Q: What does HSE06-D3(BJ)//r2SCAN+rVV10 with a ωB97M-V cluster correction give for the etch step (*O)SiF3 + HF(g) → *OH + SiF4(g) (HF breaking the last Si-O back bond; once the site has reacted with 2 HF) on a-SiO₂ with 4.1 F atoms/nm² (reacting Si initially has nearest neighbors F at 1.56, 1.57 and 1.57 Å and O at 1.60 Å and loses its bond to the one at 1.60 Å, 1.45 nm² cell) (remark: not checked against measurements; one patch of a glass that a learned potential made; one site of one small amorphous model; the surface is metastable, as it has a lower form)?
A: The reactant adsorption energy (negative if bound) is -0.34 eV, the reaction energy from separated reactants to separated products is 0.01 eV, the adsorbed product complex energy with respect to the isolated reactants is -0.36 eV and the desorption energy E_des of the volatile product is 0.37 eV.